Simulation summary

Task: estimate the r2SCAN-D4 result for Be-ZIF (2-H, 4-Cl, 5-Cl).
Answer: maximum cavity diameter 7.27 Å